First-principles data

monoclinic Ga₂O₃, C_{O}-C_{O}, charge +1, spin 1/2, on the O site with 3 Ga at a mean 1.91 Å and the O site with 3 Ga at a mean 1.91 Å, about Ci symmetry, nucleus: O with 4 Ga at 1.90 to 2.11 Å, 3.18 Å from the atom with the most spin, mean of 2 alike
functional: HSE06 hybrid DFT
a_iso(¹⁷O): -10.5 MHz
¹⁷O dipolar hyperfine coupling T (A∥ = a_iso + 2T): -2.32 MHz
¹⁷O quadrupolar coupling constant CQ: -2.60 MHz
EFG asymmetry parameter η: 0.53
spin density integrated over the atom's Voronoi cell: 0.015 electrons
s-orbital spin population in the atom's PAW sphere: 0.001 electrons

CH₃CH₂I* → CH₃CHI* + H* on Mo(110) precovered with 3.6 PF₃/nm², 1.12 nm² cell
functional: harmonic transition-state theory on optB88-vdW//rev-vdW-DF2
remark: the same calculation in rev-vdW-DF2 missed its lab check on clean surfaces' barriers; the path may rise further; only an estimate, as no saddle converged; further bonds break past the saddle
log10 k_fwd (s⁻¹) at 200 °C: -3.7
log10 k_fwd (s⁻¹) at 300 °C: -0.6
log10 k_fwd (s⁻¹) at 400 °C: 1.7

pristine Cu(111) surface, reaction WCl4* → WCl3* + Cl* (further dissociation; following WCl5 → WCl4* + Cl*; the grafted W is bonded to seven Cu of the surface), 0.88 nm² cell
functional: r2SCAN+rVV10
Bader charge on the reacting Cu atom in the transition state: 0.11 e
Bader charge on the reacting W atom in the transition state: 1.49 e
Bader charge on the reacting Cl atom in the transition state: -0.55 e

the aqueous cleavage of the Ga-As bond of Ga(OH)2(H2O)-AsH2 (a cluster model of GaAs) by H3PO4, 6 further explicit waters, etchant at 1 mol/L, a path on which the metal first binds the new group
functional: ωB97M-V/C-PCM//B3LYP-D4
remark: this method missed its lab check; in ωB97M-V/SMD it lies below a neighboring minimum, so is no barrier from that side; the vibrations don't confirm a saddle; includes the metal's uptake of water; the metal may hold too few waters
free energy at 25 °C of the third activated complex (cleavage of the Ga-As bond) with the separated reactants taken as zero: 9.2 kJ/mol

gaseous PCl2(hmds), name: (bis(trimethylsilyl)amino)dichlorophosphine
functional: ωB97M-V without VV10//ωB97X-D3(BJ)
dipole moment: 3.35 D

rock salt Al0.75Sc0.25N with Zn on 8.33% of the cation sites and Zr on 8.33% of the cation sites, stress-free, one quasi-random Al28Sc12Zr4Zn4N48 cell
functional: DFT (PBEsol)
remark: the same calculation in r2SCAN+rVV10 missed its lab check
ΔE vs. wurtzite (B4): 39.8 meV per formula unit

a 5-atom Pd cluster on monolayer 1T-HfS2, lowest form found, unreacted with the surface
functional: DFT (PBEsol)
remark: the same calculation in r2SCAN+rVV10 missed its lab check; rests on an intact structure that is metastable against reacting with the surface
energy required to break up into separate 3- and 2-atom clusters on the surface: -0.05 eV

the gas-phase ion-pair formation e⁻ + SbMe2(OSiMe3) → SbMe2⁺ + OSiMe3⁻ + e⁻
functional: CCSD(T)//ωB97X-D3(BJ)
remark: not checked against measurements
thermochemical threshold at 0 K: 8.28 eV

gas-phase reaction HfHI₃ + H₂ → HfH₂I₂ + HI
functional: ωB97X-D3(BJ)
Hf–I interatomic distance for the bond that reacts in the first reactant: 2.64 Å
MBO(Hf–I) for the reacting bond in the first reactant: 1.23
q_Hirshfeld(Hf) in the first reactant: 0.46 e
length of the reacting H–H bond in the second reactant: 0.76 Å
Mayer bond order for the H-H bond of the second reactant that undergoes reaction: 1.00

amorphous indium-gallium oxide (3:1 In:Ga), O atom (bonded to 3 In and 1 Ga; 3.03 Å from the defect) at an O vacancy (charge 0; the missing O was bonded to 4 In; nearest metals In at 1.5 Å, In at 2.2 Å, In at 2.2 Å, In at 2.5 Å and In at 3.7 Å)
functional: LAK on r2SCAN geometries
remark: such values missed their lab check; a learned potential made the glass
C_Q(¹⁷O): -2.89 MHz

(0001) LaF₃ surface, ligand transfer F* + BCl3 → Cl* + BFCl2, which hands Cl to a top La atom (originally bonded to 9 F; already with 2 Cl in place of as many F), 1.33 nm² cell
functional: ωB97M-V//r2SCAN+rVV10
remark: r2SCAN+rVV10 missed its lab check on barriers; other bonds change too; the saddle may be that of another motion
activation energy from the adsorbed state: 0.31 eV
saddle-point energy relative to the separated reactants: -1.02 eV
reverse activation barrier relative to the adsorbed products: 0.22 eV

gaseous VCp2, name: bis(cyclopentadienyl)vanadium
functional: binary-encounter-Bethe (BEB) theory on G0W0 levels//ωB97X-D3(BJ)
remark: not checked against measurements
8 eV total electron ionisation (EI) cross-section: 0.229 Å²
10 eV total electron ionisation (EI) cross-section: 1.39 Å²
12 eV total electron ionisation (EI) cross-section: 3.09 Å²
15 eV total electron ionisation (EI) cross-section: 6.39 Å²
20 eV total electron ionisation (EI) cross-section: 12.4 Å²
30 eV total electron ionisation (EI) cross-section: 21.0 Å²

a-In₂O₃, In atom (bonded to 5 O at 2.07 to 2.20 Å) (the higher in coupling of 2 such), defect-free, quenched sample 6
functional: r2SCAN meta-GGA
remark: such values missed their lab check, which had only other elements; a learned potential made the glass
¹¹⁵In quadrupolar coupling constant C_Q: -176 MHz
EFG asymmetry parameter η: 0.72

2nd TS for Si-O cleavage with HF₂⁻(aq) as the etching species and the Si(OH)₂F-OSiH₃ cluster standing in for SiO₂, no further explicit waters, etchant at 1 mol/L, associative path; at this point: Si-O breaks and H transfer
functional: ωB97M-V/SMD//B3LYP-D4
Si-O Wiberg bond order (bond to the leaving group): 0.25
central Si atomic charge (IAO): 1.99 e
IAO partial charge of the leaving oxygen atom: -0.91 e

hafnon (HfO₄Si), P_{Si}-P_{Si}, charge -1, spin 1/2, about C1 symmetry, nucleus: P with 3 O at 1.55 to 1.58 Å and 1 P at 2.23 Å, part of the defect, 2.23 Å from the atom with the most spin
functional: r2SCAN on HSE06 geometries
remark: this charge is never the stable one; the isotropic part lacks core polarization
A_iso(³¹P): 568 MHz
³¹P dipolar HFC A_dip (A∥ = A_iso + 2A_dip): 27.3 MHz

amorphous In-Ga oxide (In:Ga = 2:1), Ga atom (bonded to 5 O; 3.79 Å from the defect) at an O vacancy (charge 0; the missing O was bonded to 1 In and 2 Ga; nearest metals In at 1.5 Å, Ga at 1.9 Å, In at 3.2 Å, Ga at 3.2 Å and Ga at 3.4 Å)
functional: LAK on r2SCAN geometries
remark: such values missed their lab check; a learned potential made the glass; includes a lasting rearrangement of the glass
⁷¹Ga C_Q: 14.2 MHz

clean Si₀.₇₅Ge₀.₂₅(001) (2 × 1), band of the rock of PH2 bonded to Si (one mode per cell) at the reacting site after the step PH3(g) → PH2* + H* (at the two atoms of one dimer (bare Si and bare Si)), 2.4 nm² cell
functional: DFT (PBEsol)
remark: not checked against measurements; the product may have lower forms
absolute IR intensity A per cell (E-field perpendicular to the surface): 2.3 km/mol

gaseous MnCp(CO)(PH3), name: carbonyl(cyclopentadienyl)(phosphine)manganese
functional: ωB97X-D3(BJ)
remark: a ground state's spin is unsure
Hirshfeld spin on the bound CO: -0.06
PH3 ligand spin population (Hirshfeld): 0.06

non-crystalline HfO₂ on top of a single MoS₂ monolayer, O atom (bonded to 2 Hf at 1.91 to 1.97 Å with an angle of 122°; 2.3 Å from the defect's centre; 1.2 Å into the amorphous HfO2 from the interface) at an O vacancy (charge +2; 3.1 Å into the amorphous HfO2 from the interface) in a stack
functional: r2SCAN ΔSCF on HSE06+D3(BJ) geometries
remark: atoms' shifts narrowly missed their lab check; one small model of the interface
ΔEB(O 1s) referenced to the average line position inside the a-HfO₂ layer without the defect: -0.03 eV

h-BN in P6₃/mmc, V_{B}-O_{N}, at the measured lattice, charge -1, C2v symmetry
functional: HSE06 hybrid DFT
⟨d(O–B)⟩ over 2 B neighbors of the defect O: 1.366 Å

rhombohedral BaTiO3 in R3m, interstitial W, with the pure elements as reservoirs
functional: r2SCAN with HSE06 band edges
remark: a lower state may be missing; an unsure finite-size correction; the guest may have taken a host atom's site; not checked against measurements
E_form (EF at midgap): 1.42 eV
favoured charge state with the Fermi energy at the middle of the band gap: 6 e

a-HfOF₂, reaction Hf* + 4 F* + 2 C2H6(g) → Hf vacancy + HfF2(C2H5)2(g) + 2 HF(g) at a top Hf atom (originally bonded to 6 F), 1.39 nm² cell
functional: HSE06-D3(BJ)//r2SCAN+rVV10
remark: r2SCAN+rVV10 missed its lab check on which materials etch; one site of one small amorphous model
ΔE_rxn per atom removed (overall reaction): 7.17 eV

α-cristobalite SiO2(101) with 4.9 single silanols per nm², band of the bend of CH bonded to two C and Hf (the 4th highest in wavenumber of 4 such; 4 modes per cell) at the reacting site after the step O-H* + Hf(MeCp)2Me(OMe) → O-Hf(MeCp)2Me* + MeOH, 1.6 nm² cell
functional: DFT (PBEsol)
remark: not checked against measurements; the product may have lower forms; rough, from few k-points
absolute IR intensity A per cell (E ∥ surface, both directions summed): 150 km/mol

polar orthorhombic (Pca21) Hf₀.₂₅Zr₀.₇₅O₂ with Gd on 6.25% of the cation sites and compensating vacancies on 1.56% of the O sites, stress-free, one quasi-random Zr23Hf7Gd2O63 cell, single domain, axis 1 the long one and 3 along the polarization as counted from fluorite
functional: DFT-LDA
remark: not checked against measurements
stress-form piezoelectric constant (e33): -1.67 C/m2
stress-form piezoelectric constant (e31): -0.92 C/m2
stress-form piezoelectric constant (e32): -1.61 C/m2
stress-form piezoelectric constant (e15): -0.11 C/m2
stress-form piezoelectric constant (e24): 0.73 C/m2